Calculations on NbIrGe (Pnma, #62) with r2SCAN yield a R(450 nm) of 51 %, a R(550 nm) of 55 %, a R(633 nm) of 55 % and a R(650 nm) of 55 %.
Calculations on Ba₂IrSi (R3m, #160) with r²SCAN+rVV10 yield a R(450 nm) of 41 %, a R(550 nm) of 46 %, a R(633 nm) of 46 % and a R(650 nm) of 46 %.
Calculations on Ca₇Pd₂Au₂ (Imm2, #44) with r2SCAN yield a R(450 nm) of 47 %, a R(550 nm) of 66 %, a R(633 nm) of 71 % and a R(650 nm) of 71 %.
With r2SCAN, we obtain for A15 Nb₃Ga a R(450 nm) of 53 %, a R(550 nm) of 58 %, a R(633 nm) of 61 % and a R(650 nm) of 60 %.
Calculations on LaIr2SnSb (P4/nmm) with r2SCAN yield a R(450 nm) of 41 %, a R(550 nm) of 47 %, a R(633 nm) of 47 % and a R(650 nm) of 49 %.
With r2SCAN, we obtain for AlB2-type YB₂ a R(450 nm) of 30 %, a R(550 nm) of 34 %, a R(633 nm) of 36 % and a R(650 nm) of 36 %.
With r2SCAN, we obtain for ordered CaGa₀.₇₅Al₀.₂₅ (Pmm2, #25) a R(450 nm) of 52 %, a R(550 nm) of 53 %, a R(633 nm) of 62 % and a R(650 nm) of 63 %.
Calculations on ScMgPdIn (F-43m, #216) with r2SCAN yield a R(450 nm) of 33 %, a R(550 nm) of 37 %, a R(633 nm) of 53 % and a R(650 nm) of 55 %.
With r2SCAN, we obtain for PtS-type PtO a R(450 nm) of 38 %, a R(550 nm) of 33 %, a R(633 nm) of 29 % and a R(650 nm) of 28 %.
Calculations on Pd₆ZnAs (P4/mmm, #123) with r2SCAN yield a R(450 nm) of 64 %, a R(550 nm) of 65 %, a R(633 nm) of 66 % and a R(650 nm) of 66 %.
Calculations on KZr₂Se₆ (Immm, #71) with r²SCAN+rVV10 yield a R(450 nm) of 26 %, a R(550 nm) of 36 %, a R(633 nm) of 39 % and a R(650 nm) of 39 %.
Calculations on Pt₃As₂ (Ibam, #72) with r2SCAN yield a R(450 nm) of 49 %, a R(550 nm) of 51 %, a R(633 nm) of 58 % and a R(650 nm) of 59 %.
Calculations on YMg7Cu5 (Imm2) with r2SCAN yield a R(450 nm) of 59 %, a R(550 nm) of 60 %, a R(633 nm) of 73 % and a R(650 nm) of 75 %.
With r²SCAN+rVV10, we obtain for HgAs2 (C2/m) a R(450 nm) of 52 %, a R(550 nm) of 50 %, a R(633 nm) of 49 % and a R(650 nm) of 49 %.
With r2SCAN, we obtain for EuOsIrSi₂ (I-4m2, #119) a R(450 nm) of 40 %, a R(550 nm) of 42 %, a R(633 nm) of 41 % and a R(650 nm) of 41 %.
Calculations on Sc2IrGa3 (Fmmm) with r2SCAN yield a R(450 nm) of 52 %, a R(550 nm) of 55 %, a R(633 nm) of 54 % and a R(650 nm) of 53 %.